{"compound": "Ge–O scission in Ge(OH)₃-OH(aq) by HF + H₃O⁺", "system": "3 further explicit waters, etchant at 1 mol/L, its parts already together, associative path", "method": "ωB97M-V/C-PCM//B3LYP-D4", "remark": "this method missed its lab check", "Gibbs free energy barrier at 25 °C (largest rise from the reactants or any preceding minimum) [kJ mol⁻¹]": 42.4, "common logarithm of the transition-state theory (TST) rate per bond per second with 1 molar pre-associated etchant at 25 °C": 5.4}
{"compound": "zirconium–oxygen bond rupture by the combined action of HF and H₃O⁺ in water for the Zr(OH)₃–OSi(OH)₃ cluster representing zirconium silicate", "system": "3 further explicit waters, etchant at 1 mol/L, its parts already together, a path on which the metal first binds the new group", "method": "r²SCAN-D4/SMD//B3LYP-D4", "remark": "this method missed its lab check; the metal has fewer neighbors than in many solids, so may react far more easily than its film; the metal may hold too few waters; ωB97M-V's barriers on metals are below measured ones; forms with a further bridge, which can be much lower, were left out", "Gibbs free energy barrier at 25 °C (largest rise from the reactants or any preceding minimum) [kJ mol⁻¹]": 59.5, "common logarithm of the transition-state theory (TST) rate per bond per second with 1 molar pre-associated etchant at 25 °C": 2.4}
{"compound": "OH⁻-induced splitting of Si(OSiH₃)(OH)₂-OSiH₃ (SiO₂ model cluster) at its Si–O bond under aqueous conditions", "system": "3 further explicit waters, etchant at 1 mol/L, associative path", "method": "ωB97M-V/SMD//B3LYP-D4", "remark": "this method missed its lab check", "Gibbs free energy barrier at 25 °C (largest rise from the reactants or any preceding minimum) [kJ mol⁻¹]": 53.6, "log10 of the reaction rate per bond in 1/s from the Eyring equation at 25 °C with 1 M etchant": 3.4, "log k_2 (Eyring, per bond, k_2 in M⁻¹ s⁻¹, 25 °C, infinite dilution)": 6.0}
{"compound": "the aqueous cleavage of the Si-Si bond of Si(SiH3)(OH)2-SiH3 (a cluster model of silicon) by HO2⁻ (keeping its O-O bond)", "system": "3 further explicit waters, etchant at 1 mol/L, an alternative to the lowest path found, associative path", "method": "ωB97M-V/C-PCM//B3LYP-D4", "remark": "this method missed its lab check", "Gibbs free energy barrier at 25 °C (largest rise from the reactants or any preceding minimum) [kJ mol⁻¹]": 28.4}